Computed values

compound  space group  case  functional  substitution energy [eV]
Au2BaGaSi  #67  nickel substituting for gold (4-fold site), sublattice concentration 1/12  DFT (r2SCAN)  0.36